With r²SCAN, we obtain for TaW5 (Cmmm) a volume of 16.2 Å^3/atom.
With r²SCAN, we obtain for Pd$_{4}$Zn (R-3m) a volume of 14.6 Å^3/atom.
With r²SCAN, we obtain for Nb2B3 (Cmcm) a modulus of rigidity of 221 GPa and an E-modulus of 528 GPa.
Calculations on CuPt-ordered InGaP2 (R3m) (gap: HSE06, wavelength: 589, thickness: 500) with r2SCAN with independent particles and HSE06's gap yield a difference in optical absorption threshold between polarizations of 0.17 eV, an α(589 nm) of 2.43 per μm, a theoretical maximum solar cell efficiency for a film 500 nm thick of 26.3 % and an ε$_{∞}$ (IPA) of 9.09.
Calculations on SmAg3Te3 (R-3) with r2SCAN+rVV10 yield a ΔE$_{f}$ of -0.66 eV per atom.
With r2SCAN+rVV10, we obtain for Sb(TeO3)Cl (Pnma) a mass density of 5.08 g/cm^3, an E$_{compound}$ − E$_{competing}$ phases of -15 meV atom⁻¹ and a cohesive energy per atom of 3.79 eV per atom.
Calculations on HfMn$_{3}$ (P3m1) with r²SCAN yield a modulus of rigidity of 83 GPa and an E-modulus of 187 GPa.
Calculations on the (1 -1 0) surface plane of RbSbBrF$_{3}$ (P-1) with r2SCAN+rVV10 yield an ionization energy of 6.34 eV.
Calculations on Ba$_{3}$Cr$_{2}$S$_{6}$ (R-3c) (temperature: 300) with HSE (remark: without scattering by spins) yield a κ$_{L}$ along the highest-κ$_{L}$ direction (BTE, HSE06, 300 K) of 2.93 W m⁻¹ K⁻¹, a mean phonon thermal conductivity κ$_{ph}$ at 300 K for isotopically pure material (Boltzmann transport, HSE06) of 2.08 W m⁻¹ K⁻¹, a phonon thermal conductivity along a at 300 K from the BTE with HSE06 force constants of 1.64 W m⁻¹ K⁻¹, a lattice contribution to the thermal conductivity along b at 300 K (Boltzmann transport, HSE06 hybrid functional) of 1.64 W m⁻¹ K⁻¹ and a HSE06 κ$_{ph}$(300 K) along the crystallographic c axis from the Peierls–Boltzmann equation of 2.93 W m⁻¹ K⁻¹.
With r²SCAN, we obtain for TiWN$_{2}$ (P4/mmm) a plasma frequency anisotropy ω$_{p}$,mid/ω$_{p}$,max along the principal axes of 1, a solar absorptance of a flat surface of 13 %, a visible light transmittance of a film 200 nm thick of 0.00 %, a plasmonic quality factor −ε$_{1}$/ε$_{2}$ at 555 nm of 3.47, a reflectance at 555 nm of 88 % and a difference in %R between polarizations (λ = 555 nm) of 2 points.
Calculations on Eu$_{2}$AsI (R-3m) (U: 2, valence: 2) with r2SCAN+U, with Eu²⁺ and U = 2 eV yield an energy position of the topmost occupied 4f state from r²SCAN+U of 0.7 eV and a lowest-lying empty 4f level position calculated with r2SCAN + Hubbard U of 8.2 eV.
Calculations on LaMoO$_{4}$ (C2/c) with HSE yield a calculated direct band gap of 1.43 eV.